Crystal, Symmetry, System, Functional, Result
WVS4, -, "free-standing 2D crystal, both in-plane lattice constants changed by +0.8%", r2SCAN, "density of states within about 0.2 eV of the Fermi level 0.426 states/eV per atom; energy relative to the unstrained cell 1.964 meV/atom; mean in-plane stress, positive in tension 1.274 N/m"
monoclinic La2Ru3Fe3Si4, P2/m, -0.5% [010] uniaxial strain, MACE-MPA-0 (machine-learned potential), volume 16.1 Å³/atom
orthorhombic HfZrTi2O8, C222, -0.8% [001] uniaxial strain, PBEsol, longest distance from Zr to its first shell of neighbours 2.163 Å; mean transverse strain 0.336 %
Ta3WC4, Pm-3m, -, PBE, bulk modulus 338 GPa